Within HSE06, BaMgSe2 [P6_3/mmc, hexagonal] is found to have a mass density of 4.846 g/cc, a mean distance to the closest neighbouring atom of 2.930 Å, a cell parameter a of 4.217 Å, a unit-cell edge length c of 14.22 Å and a ⟨d_NN⟩ (Mg site, 6-fold coordination) of 2.834 Å.

Within r2SCAN+D3(BJ), Bi3SbTe6 [Pm, monoclinic] is found to have a mass density of 7.296 g/cc, a mean distance to the closest neighbouring atom of 3.055 Å, a cell parameter a of 7.564 Å, a b lattice parameter of 4.362 Å, a unit-cell edge length c of 10.75 Å and a conventional unit-cell parameter β of 103.6 degrees.

ordered Ta0.5Nb0.5CoGe [P-4m2, tetragonal] was studied in r2SCAN, where its mass density equals 9.799 g/cc, its mean distance to the closest neighbouring atom equals 2.454 Å, its Nb–neighbour distance averaged over the 4 closest atoms equals 2.454 Å and its Ta–neighbour distance averaged over the 4 closest atoms equals 2.454 Å.

Within r2SCAN, Mg2AlTaO6 [Fm-3m, cubic] is found to have a mass density of 5.404 g/cc, a mean distance to the closest neighbouring atom of 2.017 Å, a cell parameter a of 7.567 Å and a ⟨d_NN⟩ (Mg site, 12-fold coordination) of 2.676 Å.

Within r2SCAN, ordered In0.25Ga0.75As0.75Sb0.25 [Pm, monoclinic] is found to have a mass density of 5.408 g/cc, a mean distance to the closest neighbouring atom of 2.505 Å, a cell parameter a of 7.231 Å, a b lattice parameter of 4.174 Å, a unit-cell edge length c of 7.238 Å and a conventional unit-cell parameter β of 109.6 degrees.

In the lab, GaSe (hexagonal, layered) shows a density of 5.03 g/cm³. Within r2SCAN+D3(BJ), GaSe [C2/m, monoclinic] is found to have a mass density of 4.996 g/cc, a mean distance to the closest neighbouring atom of 2.436 Å, a cell parameter a of 16.62 Å, a b lattice parameter of 3.760 Å, a unit-cell edge length c of 9.823 Å and a conventional unit-cell parameter β of 104.9 degrees.

Zr5Al [Cmmm, orthorhombic] was studied in r2SCAN, where its mass density equals 6.121 g/cc, its mean distance to the closest neighbouring atom equals 3.100 Å, its cell parameter a equals 4.421 Å, its b lattice parameter equals 13.45 Å, its unit-cell edge length c equals 4.408 Å and its ⟨d_NN⟩ (Al site, 12-fold coordination) equals 3.109 Å.

ordered PtTe0.5S1.5 [P-3m1, trigonal] was studied in r2SCAN+D3(BJ), where its mass density equals 8.143 g/cc, its mean distance to the closest neighbouring atom equals 2.437 Å, its cell parameter a equals 7.274 Å, its unit-cell edge length c equals 5.465 Å, its S–neighbour distance averaged over the 3 closest atoms equals 2.394 Å and its Te–neighbour distance averaged over the 3 closest atoms equals 2.682 Å.

Sr2Pt2Si3Ge3 [C2] was studied in r2SCAN, where its mass density equals 7.352 g/cc, its mean distance to the closest neighbouring atom equals 2.613 Å, its cell parameter a equals 6.233 Å, its b lattice parameter equals 10.09 Å, its unit-cell edge length c equals 6.233 Å and its conventional unit-cell parameter β equals 90.87 degrees.

Within r2SCAN, AgZn2AlS2O2 [Fmm2] is found to have a mass density of 4.739 g/cc, a mean distance to the closest neighbouring atom of 2.042 Å, a cell parameter a of 7.200 Å, a b lattice parameter of 7.562 Å, a unit-cell edge length c of 9.312 Å and a S–neighbour distance averaged over the 4 closest atoms of 2.340 Å.

Within r2SCAN, Li2LaAgI6 [P-3m1, trigonal] is found to have a mass density of 3.200 g/cc, a mean distance to the closest neighbouring atom of 2.783 Å, a cell parameter a of 8.919 Å, a unit-cell edge length c of 7.697 Å and a ⟨d_NN⟩ (Li site, 12-fold coordination) of 4.880 Å.

CsRbK2CuAs2 [R3m, rhombohedral] was studied in r2SCAN, where its mass density equals 3.086 g/cc, its mean distance to the closest neighbouring atom equals 2.988 Å, its cell parameter a equals 5.751 Å, its unit-cell edge length c equals 28.74 Å and its ⟨d_NN⟩ (Cu site, 2-fold coordination) equals 2.242 Å.

Within r2SCAN, RbAuTeSe2 [C2/c, monoclinic] is found to have a mass density of 5.722 g/cc, a mean distance to the closest neighbouring atom of 2.667 Å, a cell parameter a of 6.912 Å, a b lattice parameter of 12.42 Å, a unit-cell edge length c of 7.835 Å and a conventional unit-cell parameter β of 101.4 degrees.

Experimentally, SeO2 (selenolite, tetragonal, P42/mbc) has a density of 4.161 g/cm³ (299 K, X-ray diffraction). Within r2SCAN, SeO2 [P4_12_12, tetragonal] is found to have a mass density of 4.171 g/cc, a mean distance to the closest neighbouring atom of 1.667 Å, a cell parameter a of 4.972 Å, a unit-cell edge length c of 7.149 Å and a Se–neighbour distance averaged over the 4 closest atoms of 1.918 Å.

ordered Cd0.4Zn0.6Se [R3m, rhombohedral] was studied in r2SCAN, where its mass density equals 5.400 g/cc, its mean distance to the closest neighbouring atom equals 2.503 Å, its cell parameter a equals 4.121 Å, its unit-cell edge length c equals 51.17 Å and its ⟨d_NN⟩ (Cd site, 4-fold coordination) equals 2.615 Å.

Within r2SCAN, ScTlSSe [P-6m2, hexagonal] is found to have a mass density of 6.078 g/cc, a mean distance to the closest neighbouring atom of 2.798 Å, a cell parameter a of 3.864 Å, a unit-cell edge length c of 15.23 Å and a ⟨d_NN⟩ (Sc site, 6-fold coordination) of 2.666 Å.